{"compound": "Bi2Sr4S", "space_group": "No. 139", "method": "DFT (PBEsol)", "calculated band gap [eV]": 0.33}
{"compound": "Mo4WGe10", "space_group": "No. 69", "system": "(010) surface plane, 8.2 Å thick film", "method": "HSEsol", "calculated band gap [eV]": 0.00}
{"compound": "In3RhIr2Mg3", "space_group": "No. 189", "system": "(10-10) surface plane, 6.6 Å thick film", "method": "DFT (PBEsol)", "calculated band gap [eV]": 0.00}
{"compound": "Cd2BeO3", "space_group": "No. 36", "system": "(110) surface plane, 10.0 Å thick film", "method": "r2SCAN+D3(BJ)-ATM", "calculated band gap [eV]": 0.56}
{"compound": "NiTa2S4", "space_group": "No. 164", "method": "PBEsol+DMFT", "calculated band gap [eV]": 0.00}
{"compound": "CuPd5Mg4", "space_group": "No. 123", "method": "r2SCAN meta-GGA", "calculated band gap [eV]": 0.00}
{"compound": "Nb2WMo3", "space_group": "Cmmm", "system": "(010) surface, 13.5 Å film", "method": "r2SCAN meta-GGA", "calculated band gap [eV]": 0.00}
{"compound": "CrCs4S4", "space_group": "No. 121", "method": "PBEsol+DMFT", "calculated band gap [eV]": 0.67}